First-principles data

| compound | space group | system | theory | result | observed |
|---|---|---|---|---|---|
| PdCo2PtSn2 | P3m1 | on the lattice of PdCo2PtGe2 | PET-OMat-S (machine-learned potential) | elastic stiffness constant C11 410.0 GPa; elastic stiffness constant C12 257.9 GPa; elastic stiffness constant C13 210.4 GPa; elastic stiffness constant C33 216.2 GPa; elastic stiffness constant C44 68.92 GPa | - |
| rutile SnO2 | #136 | - | rigid-ion Morse (force field) | ΔE relative to P1 -617.7 meV atom⁻¹ | - |
| tetragonal O | #136 | P = 4 GPa | r2SCAN+D3(BJ) | strong-absorption onset (α = 10 μm⁻¹) 6.077 eV; spectral reflectance at 589 nm 4.349 %; real part of the complex refractive index at 589 nm 1.527; extinction coefficient k at 589 nm 0.000; real part of the complex refractive index at 193 nm 2.052; extinction coefficient k at 193 nm 0.574 | O2 (solid) at ambient pressure: refractive index 1.25 (4 K) |
| GdNi4In | F-43m | - | PBEsol+U | electronic density of states near the Fermi level (within about 0.2 eV) 0.685 states/eV per atom; spin polarization P close to the Fermi level 8.33 %; maximum local spin moment 7.044 μB | - |